We ran r²SCAN with HSE06 band edges on carbon at an interstitial site (C_i) in orthorhombic O2 Zr1 (space group Pca21, orthorhombic) (remark: a lower state may be missing) and found that its zero phonon line (hole capture at charge +3) is 2.87 eV, its relaxation energy (hole capture at charge +3) is 1.83 eV, its mean phonon energy (hole capture at charge +3) is 83 meV, its lower bound on the Huang Rhys factor (hole capture at charge +3) is 21.9, its classical barrier to nonradiative capture (hole capture at charge +3) is 0.15 eV and its emission width at 300 K (hole capture at charge +3) is 0.96 eV.
When chromium at an interstitial site (Cr_i) in O1 Zn1 is calculated with DD-RSH-CAM (remark: a lower state may be missing; a charge may not be stable; this method missed its lab check on levels), the zero phonon line (electron capture at charge +4) is 3.72 eV, the relaxation energy (electron capture at charge +4) is 2.05 eV, the emission peak if radiative (electron capture at charge +4) is 1.66 eV and the emission width at 300 K (electron capture at charge +4) is 0.95 eV.
We ran r²SCAN+rVV10 with HSE06 band edges on nickel at an interstitial site (Ni_i) in monoclinic As2 Se3 (space group C2/m, monoclinic) (remark: a lower state may be missing; a charge may not be stable; this method missed its lab check on levels) and found that its zero phonon line (electron capture at charge +1) is 0.67 eV, its relaxation energy (electron capture at charge +1) is 0.21 eV, its mean phonon energy (electron capture at charge +1) is 21 meV, its lower bound on the Huang Rhys factor (electron capture at charge +1) is 10.1, its classical barrier to nonradiative capture (electron capture at charge +1) is 0.24 eV and its emission width at 300 K (electron capture at charge +1) is 0.25 eV.
When interstitial Ru in ScAl7N8 (space group Cm) (an ordered alloy) is calculated with r²SCAN with HSE06 band edges (remark: a lower state may be missing; an unsure finite-size correction), the zero phonon line (hole capture at charge +1) is 3.14 eV, the relaxation energy (hole capture at charge +1) is 1.31 eV and the emission width at 300 K (hole capture at charge +1) is 0.69 eV.
When magnesium-site tungsten (W_Mg) in rutile MgF2 is calculated with r²SCAN with HSE06 band edges (remark: an unsure finite-size correction), the zero phonon line (electron capture at charge +2) is 5.91 eV, the relaxation energy (electron capture at charge +2) is 1.49 eV, the mean phonon energy (electron capture at charge +2) is 73 meV, the lower bound on the Huang Rhys factor (electron capture at charge +2) is 20.4, the classical barrier to nonradiative capture (electron capture at charge +2) is 3.26 eV and the emission width at 300 K (electron capture at charge +2) is 0.83 eV.
We ran DD-RSH-CAM on nitrogen-site carbon (C_N) in monoclinic ordered In0.125Al0.875N (space group Cm, monoclinic) (ordered compound, not a random alloy, Wyckoff site 2a, 4 × Al at d_avg = 1.92 Å) (remark: this method missed its lab check on levels) and found that its zero phonon line (electron capture at charge 0) is 3.11 eV, its relaxation energy (electron capture at charge 0) is 0.80 eV, its mean phonon energy (electron capture at charge 0) is 76 meV, its lower bound on the Huang Rhys factor (electron capture at charge 0) is 10.6, its classical barrier to nonradiative capture (electron capture at charge 0) is 1.66 eV and its emission peak if radiative (electron capture at charge 0) is 2.31 eV.
We ran HSE06 on boron at an interstitial site (B_i) in ferroelectric LiNbO3 (remark: a lower state may be missing; a less sure level; this method missed its lab check on levels) and found that its zero phonon line (hole capture at charge +2) is 4.23 eV, its relaxation energy (hole capture at charge +2) is 0.59 eV, its mean phonon energy (hole capture at charge +2) is 98 meV, its lower bound on the Huang Rhys factor (hole capture at charge +2) is 6.0, its classical barrier to nonradiative capture (hole capture at charge +2) is 5.67 eV and its emission peak if radiative (hole capture at charge +2) is 3.64 eV.
We ran r²SCAN with HSE06 band edges on Se on Ge's site in GeSi3 (space group P-4m2) (an ordered alloy) (remark: this method missed its lab check on levels) and found that its zero phonon line (electron capture at charge +2) is 0.57 eV, its relaxation energy (electron capture at charge +2) is 0.06 eV and its emission width at 300 K (electron capture at charge +2) is 0.13 eV.
We ran DD-RSH-CAM on chromium at an interstitial site (Cr_i) in zinc blende AlP (space group F-43m, cubic) (remark: a lower state may be missing; this method missed its lab check on levels) and found that its zero phonon line (electron capture at charge +2) is 2.11 eV, its relaxation energy (electron capture at charge +2) is 0.23 eV, its mean phonon energy (electron capture at charge +2) is 48 meV, its lower bound on the Huang Rhys factor (electron capture at charge +2) is 4.8, its classical barrier to nonradiative capture (electron capture at charge +2) is 3.78 eV and its emission peak if radiative (electron capture at charge +2) is 1.88 eV.
When As on O's site in HfZrO4 (space group P21) (an ordered alloy, on the 2a site with 2 Zr + 1 Hf + 1 O neighbours at a mean 2.21 Å) is calculated with r²SCAN with HSE06 band edges (remark: a charge may not be stable; this method missed its lab check on levels), the zero phonon line (hole capture at charge -1) is 3.29 eV, the relaxation energy (hole capture at charge -1) is 0.89 eV, the mean phonon energy (hole capture at charge -1) is 58 meV, the lower bound on the Huang Rhys factor (hole capture at charge -1) is 15.4, the classical barrier to nonradiative capture (hole capture at charge -1) is 1.61 eV and the emission width at 300 K (hole capture at charge -1) is 0.60 eV.
When Se on Ge's site in diamond-cubic Ge (space group Fd-3m) is calculated with HSE06 (remark: an unsure finite-size correction; a charge may not be stable; this method missed its lab check on levels), the zero phonon line (electron capture at charge +2) is 0.48 eV.
When vanadium (V, which isn't a vacancy) on Si's site in alpha-Si3N4 (space group P31c) (on the 6c site with 4 N neighbours at a mean 1.74 Å) is calculated with DD-RSH-CAM (remark: this method missed its lab check on levels), the zero phonon line (electron capture at charge 0) is 4.37 eV, the relaxation energy (electron capture at charge 0) is 0.83 eV, the mean phonon energy (electron capture at charge 0) is 114 meV, the lower bound on the Huang Rhys factor (electron capture at charge 0) is 7.3, the classical barrier to nonradiative capture (electron capture at charge 0) is 3.74 eV and the emission peak if radiative (electron capture at charge 0) is 3.53 eV.
We ran r²SCAN with HSE06 band edges on chromium at an interstitial site (Cr_i) in sinoite (Si2ON2) (remark: a lower state may be missing; an unsure finite-size correction) and found that its zero phonon line (electron capture at charge +2) is 4.46 eV, its relaxation energy (electron capture at charge +2) is 1.47 eV, its mean phonon energy (electron capture at charge +2) is 61 meV, its lower bound on the Huang Rhys factor (electron capture at charge +2) is 24.2, its classical barrier to nonradiative capture (electron capture at charge +2) is 1.52 eV and its emission width at 300 K (electron capture at charge +2) is 0.77 eV.
We ran DD-RSH-CAM on gallium-site lanthanum (La_Ga) in Ga1 N1 and found that its zero phonon line (electron capture at charge +1) is 3.17 eV, its relaxation energy (electron capture at charge +1) is 0.68 eV, its mean phonon energy (electron capture at charge +1) is 55 meV, its lower bound on the Huang Rhys factor (electron capture at charge +1) is 12.4, its classical barrier to nonradiative capture (electron capture at charge +1) is 2.25 eV and its emission peak if radiative (electron capture at charge +1) is 2.48 eV.
We ran DD-RSH-CAM on germanium-site silicon (Si_Ge) in rutile GeO2 and found that its zero phonon line (electron capture at charge +1) is 4.18 eV, its relaxation energy (electron capture at charge +1) is 1.51 eV, its mean phonon energy (electron capture at charge +1) is 68 meV, its lower bound on the Huang Rhys factor (electron capture at charge +1) is 22.0, its classical barrier to nonradiative capture (electron capture at charge +1) is 1.19 eV and its emission peak if radiative (electron capture at charge +1) is 2.67 eV.
When zirconium-site gadolinium (Gd_Zr) in zircon (ZrSiO4) is calculated with r²SCAN with HSE06 band edges + a polaron self-interaction correction (remark: this method missed its lab check on levels), the zero phonon line (electron capture at charge 0) is 5.65 eV, the relaxation energy (electron capture at charge 0) is 1.02 eV, the mean phonon energy (electron capture at charge 0) is 75 meV, the lower bound on the Huang Rhys factor (electron capture at charge 0) is 13.7, the classical barrier to nonradiative capture (electron capture at charge 0) is 5.22 eV and the emission width at 300 K (electron capture at charge 0) is 0.69 eV.
When zinc at an interstitial site (Zn_i) in monoclinic Al7 B1 N8 (space group Cm, monoclinic) (ordered phase of the alloy) is calculated with r²SCAN with HSE06 band edges (remark: a lower state may be missing; the guest may have taken a host atom's site), the zero phonon line (hole capture at charge +1) is 2.77 eV, the relaxation energy (hole capture at charge +1) is 1.30 eV, the mean phonon energy (hole capture at charge +1) is 83 meV, the lower bound on the Huang Rhys factor (hole capture at charge +1) is 15.7, the classical barrier to nonradiative capture (hole capture at charge +1) is 0.42 eV and the emission width at 300 K (hole capture at charge +1) is 0.80 eV.
When La on Si's site in 3C-SiC (space group F-43m) is calculated with r²SCAN with HSE06 band edges (remark: this method missed its lab check on levels), the zero phonon line (hole capture at charge -1) is 1.52 eV, the relaxation energy (hole capture at charge -1) is 0.43 eV, the mean phonon energy (hole capture at charge -1) is 48 meV, the lower bound on the Huang Rhys factor (hole capture at charge -1) is 8.9, the classical barrier to nonradiative capture (hole capture at charge -1) is 0.70 eV and the emission width at 300 K (hole capture at charge -1) is 0.39 eV.
When selenium-site carbon (C_Se) in 2H-MoSe2 is calculated with DD-RSH-CAM, the zero phonon line (hole capture at charge -1) is 0.83 eV, the relaxation energy (hole capture at charge -1) is 0.08 eV, the emission peak if radiative (hole capture at charge -1) is 0.75 eV and the emission width at 300 K (hole capture at charge -1) is 0.15 eV.
We ran r²SCAN+rVV10 with HSE06 band edges on tungsten-site sodium (Na_W) in tungstenite (WS2) (space group P63/mmc, hexagonal) and found that its zero phonon line (hole capture at charge -2) is 1.00 eV, its relaxation energy (hole capture at charge -2) is 0.05 eV and its emission width at 300 K (hole capture at charge -2) is 0.12 eV.
When chlorine at an interstitial site (Cl_i) in cubic CdS (space group F-43m, cubic) is calculated with r²SCAN with HSE06 band edges (remark: a lower state may be missing), the zero phonon line (hole capture at charge -1) is 1.14 eV, the relaxation energy (hole capture at charge -1) is 0.60 eV and the emission width at 300 K (hole capture at charge -1) is 0.42 eV.
We ran HSE06 on cobalt at a substitutional site (Co_Si) in Si (remark: this method missed its lab check on levels) and found that its zero phonon line (hole capture at charge -1) is 0.77 eV, its relaxation energy (hole capture at charge -1) is 0.15 eV, its mean phonon energy (hole capture at charge -1) is 38 meV, its lower bound on the Huang Rhys factor (hole capture at charge -1) is 3.9, its classical barrier to nonradiative capture (hole capture at charge -1) is 0.65 eV and its emission peak if radiative (hole capture at charge -1) is 0.62 eV.
When nitrogen-site silicon (Si_N) in monoclinic ordered Ga0.125Al0.875N (space group Cm, monoclinic) (ordered alloy, Wyckoff position 2a, neighbors: 3 Al + 1 Ga, mean distance 1.91 Å) is calculated with DD-RSH-CAM (remark: this method missed its lab check on levels), the zero phonon line (electron capture at charge 0) is 2.68 eV, the relaxation energy (electron capture at charge 0) is 0.66 eV, the mean phonon energy (electron capture at charge 0) is 80 meV, the lower bound on the Huang Rhys factor (electron capture at charge 0) is 8.3, the classical barrier to nonradiative capture (electron capture at charge 0) is 1.55 eV and the emission peak if radiative (electron capture at charge 0) is 2.02 eV.
We ran DD-RSH-CAM on nitrogen at an interstitial site (N_i) in Ga1 P1 (remark: a lower state may be missing; this method missed its lab check on levels) and found that its zero phonon line (hole capture at charge -1) is 1.54 eV, its relaxation energy (hole capture at charge -1) is 0.34 eV, its mean phonon energy (hole capture at charge -1) is 31 meV, its classical barrier to nonradiative capture (hole capture at charge -1) is 1.05 eV, its emission peak if radiative (hole capture at charge -1) is 1.20 eV and its emission width at 300 K (hole capture at charge -1) is 0.33 eV.
We ran HSE06 on oxygen-site selenium (Se_O) in hexagonal La2O3 (at the 1a Wyckoff position with 6 La + 6 O neighbours, average distance 2.94 Å) (remark: not converged with the cell's size) and found that its zero phonon line (hole capture at charge -1) is 4.93 eV, its relaxation energy (hole capture at charge -1) is 0.92 eV, its mean phonon energy (hole capture at charge -1) is 52 meV, its lower bound on the Huang Rhys factor (hole capture at charge -1) is 17.9, its classical barrier to nonradiative capture (hole capture at charge -1) is 4.34 eV and its emission peak if radiative (hole capture at charge -1) is 4.01 eV.
When interstitial B in HfSiO4 (space group I41/amd) is calculated with HSE06 (remark: a lower state may be missing; a charge may not be stable; this method missed its lab check on levels), the zero phonon line (hole capture at charge -2) is 5.87 eV, the relaxation energy (hole capture at charge -2) is 1.55 eV, the emission peak if radiative (hole capture at charge -2) is 4.32 eV and the emission width at 300 K (hole capture at charge -2) is 0.83 eV.
We ran r²SCAN with HSE06 band edges on interstitial Mn in wurtzite AlN (space group P63mc) (remark: a lower state may be missing) and found that its zero phonon line (electron capture at charge +2) is 2.99 eV, its relaxation energy (electron capture at charge +2) is 0.58 eV, its mean phonon energy (electron capture at charge +2) is 88 meV, its lower bound on the Huang Rhys factor (electron capture at charge +2) is 6.6, its classical barrier to nonradiative capture (electron capture at charge +2) is 2.49 eV and its emission width at 300 K (electron capture at charge +2) is 0.55 eV.
When As on Ga's site in alpha-Ga2O3 (space group R-3c) is calculated with r²SCAN with HSE06 band edges, the zero phonon line (hole capture at charge 0) is 3.14 eV, the relaxation energy (hole capture at charge 0) is 1.12 eV, the mean phonon energy (hole capture at charge 0) is 65 meV, the lower bound on the Huang Rhys factor (hole capture at charge 0) is 17.2, the classical barrier to nonradiative capture (hole capture at charge 0) is 0.90 eV and the emission width at 300 K (hole capture at charge 0) is 0.69 eV.
When oxygen-site nitrogen (N_O) in bixbyite Y2O3 is calculated with r²SCAN with HSE06 band edges (remark: this method missed its lab check on levels), the zero phonon line (electron capture at charge 0) is 3.20 eV, the relaxation energy (electron capture at charge 0) is 0.94 eV, the mean phonon energy (electron capture at charge 0) is 53 meV, the lower bound on the Huang Rhys factor (electron capture at charge 0) is 17.9, the classical barrier to nonradiative capture (electron capture at charge 0) is 1.35 eV and the emission width at 300 K (electron capture at charge 0) is 0.60 eV.
We ran HSE06 on As on N's site in BN (space group F-43m) and found that its zero phonon line (electron capture at charge +1) is 5.02 eV, its relaxation energy (electron capture at charge +1) is 0.76 eV, its mean phonon energy (electron capture at charge +1) is 135 meV, its lower bound on the Huang Rhys factor (electron capture at charge +1) is 5.6, its classical barrier to nonradiative capture (electron capture at charge +1) is 6.02 eV and its emission peak if radiative (electron capture at charge +1) is 4.27 eV.
We ran r²SCAN with HSE06 band edges on silicon-site iodine (I_Si) in FeSi-type RuSi (space group P213, cubic) (remark: an unsure finite-size correction; this method missed its lab check on levels) and found that its zero phonon line (electron capture at charge +3) is 0.39 eV, its relaxation energy (electron capture at charge +3) is 0.02 eV and its emission width at 300 K (electron capture at charge +3) is 0.07 eV.
When gold at an interstitial site (Au_i) in diamond (C) is calculated with r²SCAN with HSE06 band edges (remark: a lower state may be missing; not converged with the cell's size; the guest may have taken a host atom's site), the zero phonon line (hole capture at charge -1) is 3.35 eV, the relaxation energy (hole capture at charge -1) is 0.16 eV, the mean phonon energy (hole capture at charge -1) is 103 meV, the lower bound on the Huang Rhys factor (hole capture at charge -1) is 1.6, the classical barrier to nonradiative capture (hole capture at charge -1) is 15.53 eV and the emission width at 300 K (hole capture at charge -1) is 0.31 eV.